We ran r²SCAN+rVV10 on C16H14N4O5 (space group P-1) and found that its minimum H–N interatomic distance is 1.02 Å, its minimum C–H interatomic distance is 1.08 Å, its minimum C–N interatomic distance is 1.16 Å, its minimum C–O interatomic distance is 1.23 Å, its minimum O–N interatomic distance is 1.23 Å and its NN C–C separation is 1.38 Å.
When AgF2 (silver(II) fluoride) (space group Cmce, #64) is calculated with r²SCAN, the minimum Ag–F interatomic distance is 2.09 Å.
We ran r²SCAN on Zr2AgAl (space group Pmmm, #47) and found that its NN Zr–Zr separation is 2.87 Å and its minimum Ag–Al interatomic distance is 2.90 Å.
We ran r²SCAN on InHf4N2S (space group P-6m2) and found that its minimum Hf–N interatomic distance is 2.23 Å, its minimum Hf–S interatomic distance is 2.61 Å and its minimum In–Hf interatomic distance is 3.07 Å.
When MgNiAl9 (space group P63/mmc, #194) is calculated with r²SCAN, the minimum Ni–Al interatomic distance is 2.42 Å and the minimum Mg–Al interatomic distance is 3.18 Å.
We ran r²SCAN+U on Mn3Ti3Sb2O16 (space group P1, #1) and found that its minimum Mn–O interatomic distance is 1.87 Å, its minimum Ti–O interatomic distance is 1.89 Å and its minimum Sb–O interatomic distance is 1.93 Å.
We ran r²SCAN+U on Li4BaCu3F12 (space group Im-3, #204) and found that its minimum Cu–F interatomic distance is 1.91 Å, its minimum Li–F interatomic distance is 2.03 Å and its minimum Ba–F interatomic distance is 2.73 Å.
We ran r²SCAN+U on Ba2YNpO6 (space group C2/m, #12) and found that its minimum Np–O interatomic distance is 2.14 Å, its minimum Y–O interatomic distance is 2.25 Å and its minimum Ba–O interatomic distance is 2.71 Å.